Computed values

DD-PBE0 on HSE06 geometries predicts that the Pd_C defect in diamond (C) (charge 0, spin 1, about C3v symmetry, nucleus: C with 3 C at 1.48 to 1.51 Å and 1 Pd at 1.86 Å, 1.86 Å from the atom with the most spin, mean of 3 alike) has an A_iso(¹³C) of 19.1 MHz, an axial component b of the carbon-13 hyperfine tensor (A∥ = a + 2b) of 19.6 MHz and a net unpaired spin inside the atomic Voronoi polyhedron of 0.319 electrons.